## K2TlVSe4 in I-42m, (001) surface, 7.6 Å film
GGA-PBEsol results
computed band gap: 1.40 eV